Zr<sub>5</sub>Al<sub>2</sub>Sn (Fmmm, orthorhombic) by r2SCAN-L → density of states within about 0.4 eV of the Fermi energy 1.184 states/eV per atom
Sc<sub>2</sub>Rh<sub>4</sub>ZnGa (P4/mmm, tetragonal), neutral scandium-on-gallium antisite, 32-atom cell by DFT (r2SCAN) → density of states within about 0.4 eV of the Fermi energy 0.304 states/eV per atom
TiNi5 (F-43m) by optB88-vdW → density of states within about 0.4 eV of the Fermi energy 1.392 states/eV per atom
Ca<sub>3</sub>YPt<sub>4</sub> (I4/mmm, tetragonal), neutral platinum-site vacancy, 32-atom cell by hybrid DFT (HSE06) (remark: doubtful) → density of states within about 0.4 eV of the Fermi energy 0.290 states/eV per atom